DFT results

## amorphous InGaZnO4 of low density (5.24 g/cm³), O atom (bonded to 2 In, 1 Ga and 1 Zn; to 2 In and 1 Ga without the defect; 3.99 Å from the defect) at interstitial H (charge +1; as a hydroxyl; nearest metals Zn at 2.4 Å, In at 2.5 Å, In at 2.7 Å, In at 2.7 Å and Zn at 3.6 Å)
LAK on r2SCAN geometries results
remark: such values missed their lab check; a learned potential made the glass
quadrupole coupling C_Q of ¹⁷O: -3.04 MHz

## an isolated pair of neutral Mn and Mo atoms, lowest electronic state found, relative to the separate atoms
scalar-relativistic Hartree-Fock results
remark: not checked against measurements
interaction energy (1.2 Å apart): 42.53 eV
interaction energy (1.3 Å apart): 28.65 eV
interaction energy (1.4 Å apart): 20.35 eV
interaction energy (1.5 Å apart): 14.90 eV
interaction energy (1.6 Å apart): 11.12 eV
interaction energy (1.8 Å apart): 6.305 eV

## otherwise H-covered Si(110), reaction SbH3(g) → SbH2* + H* (dissociative adsorption) at two bonded surface atoms (bare Si and bare Si), 1.25 nm² cell
HSE06-D3(BJ)//r2SCAN+rVV10 with a ωB97M-V cluster correction results
remark: r2SCAN+rVV10 missed its lab check on barriers
activation barrier (from the adsorbed state): 0.26 eV
transition-state energy (relative to the separated reactants): -0.32 eV
reverse barrier: 2.54 eV

## the gas-phase dissociative electron attachment e⁻ + NH2Cl → NHCl⁻ + H
ωB97M-V//ωB97X-D3(BJ) results
remark: not checked against measurements
thermochemical threshold energy at 0 K: 2.65 eV

## the reaction SiH3OCH3* → CH3O* + SiH3* on Si-terminated TaSi2(10-12)
r2SCAN+rVV10//rev-vdW-DF2 results
remark: the same calculation in rev-vdW-DF2 missed its lab check
activation barrier from the adsorbed reactant: 0.17 eV
energy of the transition state relative to the gas-phase reactant: -1.12 eV

## amorphous SiO₂ surface with an OH density of 4.1 nm⁻², reaction O-H* + MoO2Cl2 → O-MoO2Cl* + HCl at a full inhibitor layer of (3-aminopropyl)triethoxysilane (bound by APTES + H* → SiC7H18NO2* + C2H6O; 1.4 per nm²), less one molecule per cell,, 1.45 nm² cell, gas at 10 Pa
transition-state theory on ωB97M-V//r2SCAN+rVV10 results
remark: not checked against measurements; one patch of a glass that a learned potential made; the slab has a lower form; with estimated vibrations
log10 of the net rate per site in s⁻¹, ignoring competing reactions (250 °C): -1.1
log10 of the net rate per site in s⁻¹, ignoring competing reactions (400 °C): -1.0
log10 of the net rate per site in s⁻¹, ignoring competing reactions (550 °C): -1.0

## cobalt disilicide [Fm-3m, #225], fluorite-type structure, under a constant hydrostatic pressure of 4 GPa, in shear on (001) along [110], other stresses relaxed, stress and strain counted from the hydrostatic state
DFT-r2SCAN results
remark: past the first instability in r2SCAN
stiffness of the softest long-wavelength acoustic wave (at 14% shear strain): 0.0 GPa

## beta-trisilicon tetranitride, vacant Si site complexed with a vacant N site, on the N site with 3 Si neighbours at a mean 1.73 Å, net spin 3 μB at charge +2 and 2 μB at charge +1
HISS results
remark: the same atoms are lower as another defect; the spin is unsure; such values missed their lab check
relaxation energy (charge +2, from the geometry of charge +1): 0.94 eV
Huang Rhys factor (charge +2, from the geometry of charge +1): 12
effective phonon energy (charge +2, along the +2/+1 configuration coordinate): 71 meV
relaxation energy (charge +1, from the geometry of charge +2): 0.92 eV
Huang Rhys factor (charge +1, from the geometry of charge +2): 11
effective phonon energy (charge +1, along the +2/+1 configuration coordinate): 76 meV